{"compound": "Co4AlIn2Ge", "space_group": "Pmmm", "system": "+4.5% biaxial strain in the (001) plane", "method": "optB88-vdW", "density of states within about 0.2 eV of the Fermi level [states/eV per atom]": 0.590, "spin polarisation near the Fermi level [%]": 24.61, "largest spin moment on one atom [μB]": 0.630}
{"compound": "VW2", "space_group": "I4/mmm", "method": "DFT-HSE06", "density of states within about 0.2 eV of the Fermi level [states/eV per atom]": 0.390, "mean Fermi velocity [10⁵ m/s]": 7.608}
{"compound": "HfZrCoNi", "space_group": "Amm2", "system": "+2% biaxial strain in the (001) plane", "method": "DFT-PBEsol", "density of states within about 0.2 eV of the Fermi level [states/eV per atom]": 0.719, "mean Fermi velocity [10⁵ m/s]": 3.317, "energy relative to the unstrained cell [meV/atom]": 3.789, "mean in-plane stress, positive in tension [GPa]": 2.335}
{"compound": "RhCu2Ga", "space_group": "P4/mmm", "system": "+3% uniaxial strain along [110], other dimensions held", "method": "OFR2", "density of states within about 0.2 eV of the Fermi level [states/eV per atom]": 0.242, "mean Fermi velocity [10⁵ m/s]": 6.339, "energy relative to the unstrained cell [meV/atom]": 10.13, "uniaxial stress, positive in tension [GPa]": 8.421}